First-principles data

Formula	Symmetry	Case	Functional	Workfunction [eV]
Sc5Co	C2/m	(100) surface, 20.3 Å film	r²SCAN+rVV10	3.25
FeCo4Ni4	No. 139	(001) facet, 3.5 Å slab	LDA	4.71